Calculated properties

[DFT (PBEsol)] ordered Mg0.75Zn0.25Se0.5S0.5 (space group P4/mmm) (remark: doubtful: the cell and its end members may not have kept one structure): energy of mixing from Mg3ZnS4 and Mg3ZnSe4 in the Pm-3m structure = 13.71 meV/atom
[DFT (PBEsol)] Mg3ZnSeS3 (space group Pm-3m) (remark: doubtful: the cell and its end members may not have kept one structure): energy of mixing from Mg3ZnS4 and Mg3ZnSe4 in the Pm-3m structure = 29.12 meV/atom